First-principles data

Si: the Si(001) surface with 1 Ge and 3 H added, structure 56fc4d
functional: PBEsol
energy relative to the starting structure: -0.37 eV

GaN: GaN with 1 F, 1 Mg and 2 H added, and 1 Ga and 1 N removed, in charge state +1, structure 65cd3a
functional: DFT-r2SCAN
energy relative to the starting structure: -0.04 eV

TiN: the TiN(001) surface with 1 Cl, 1 O and 1 Ti added, structure 0dcef9
functional: PBEsol
energy relative to the starting structure: 0.05 eV

ZrO2: monoclinic ZrO2 with 1 Nb added, and 1 O and 1 Zr removed, in charge state +1, structure f4568c
functional: PBEsol
energy relative to the starting structure: 0.00 eV

SiC: 4H-SiC with 3 C added and 1 Si removed, structure ae4ff3
functional: PBEsol
energy relative to the starting structure: -1.11 eV

HfO2: polar orthorhombic HfO2 with 1 C and 1 Zr added, and 1 Hf and 2 O removed, in charge state +2, structure af901e
functional: PBEsol
energy relative to the starting structure: -0.33 eV

BN: monolayer hexagonal BN with 2 B removed, structure 9525e9
functional: PBEsol
energy relative to the starting structure: -1.69 eV

Al2O3: α-Al2O3 with 1 Cl and 1 N added, and 3 O removed, structure 199462
functional: PBEsol
energy relative to the starting structure: 0.09 eV